Simulation summary

Formula, Theory, Remark, Result
gas-phase reaction Si3H8 + NH3 → SiH2(SiH3)(NH2) + SiH4, ωB97M-V//PBE0-D3(BJ), not checked against measurements, "reaction enthalpy ΔH_r at T = 298 K -38.7 kJ mol⁻¹; reaction Gibbs energy, Δ_rG, at T = 298 K and p = 1 bar -39 kJ mol⁻¹; reaction Gibbs energy, Δ_rG, at T = 500 K and p = 1 bar -40 kJ mol⁻¹; reaction Gibbs energy, Δ_rG, at T = 700 K and p = 1 bar -41 kJ mol⁻¹"
gas-phase reaction AlMe2(iPr) → AlHMe2 + propene, r²SCAN-D4//PBE0-D3(BJ), not checked against measurements, reaction enthalpy ΔH_r at T = 298 K 102.7 kJ mol⁻¹